Calculated properties

[rev-vdW-DF2] adsorbed Zn(C2H5)2 on Mo(110) with preadsorbed Br at 5.3 atoms/nm², 1.12 nm² of surface per periodic cell (remark: the layer rearranges into a higher form than its reference, and a lower one may exist): shortest bond from adsorbate Zn to surface Mo = 2.64 Å, longest Zn-C bond length within the adsorbate = 2.03 Å, C-C bond length within the adsorbate = 1.53 Å